{"formula": "MgV4O10", "sg": "#2", "case": "(001) slab, outermost layer O, subsurface V", "xc": "r2SCAN+U", "surface energy [J/m2]": 1.0}
{"formula": "CdZnTe2", "sg": "#115", "case": "(001) slab, outermost layer a half-occupied layer of Zn, subsurface Te", "xc": "r2SCAN+rVV10", "surface energy [J/m2]": 0.5}